Calculated properties

fluorinated MgO(111), with 13.1 bridging F per nm², recoil ejection of MgF from the surface, kick along the outward normal to the group MgF as a whole with ligands that it shared with its neighbours, which has 3 Mg-O, 2 Mg-F and 2 F-Mg bonds to the surface and whose Mg lies 0.96 Å below the highest atom, 0.91 nm² cell at 0 K, one trajectory after a recoil of 14.01 eV by r2SCAN molecular dynamics -> greatest force pulling the MgF back 4.25 eV/Å, rise of the MgF at the greatest force 0.630 Å, angle of its flight from the normal (as the MgF comes clear) 29 degrees, kinetic energy of its lateral motion (as the MgF comes clear) 0.42 eV, kinetic energy of its rotation and vibration (as the MgF comes clear) 0.91 eV, kinetic energy of the slab (as the MgF comes clear) 1.27 eV